DFT results

Q: What does HSE give for the phosphorus–oxygen complex (P_Ge–O_i) in germanium-I (at the measured lattice, charge +1, Cs symmetry, local vibrational mode: the 2nd highest of 4)?
A: The harmonic vibrational frequency (64-site supercell, single k-point) is 444 1/cm.

Task: estimate the rev-vdW-DF2 result for the reaction Hf(CH3O)(MeCp)* → Hf(MeCp)* + CH3O* on Hf/N-terminated HfN(100) (remark: this method missed its lab check).
Answer: E_a from the adsorbed reactant 1.70 eV

Task: estimate the RPBE at r2SCAN's lattice result for the silicon–vacancy complex (SiHf–VHf) in ferroelectric orthorhombic hafnium(IV) oxide (charge -4, C1 symmetry, local vibrational mode: the 2nd highest of 3, mainly a stretch of O-Si) (remark: its lab check passed, but had no case like this).
Answer: harmonic vibrational wavenumber 846 1/cm

Task: estimate the GGA-PBEsol result for the band of the Si-N stretch of NH2 bonded to Si (one mode per cell) at the reacting site after the step N-H* + SiH3(NiPr2) → N-SiH3* + HNiPr2 on NH2/NH-terminated β-Si3N4(0001) (6.0 NH2 nm⁻², 6.0 NH nm⁻²) (cell area 1.5 nm²) (remark: not checked against measurements; the product may have lower forms).
Answer: IR band intensity per simulation cell (electric field along the surface normal) 17 km/mol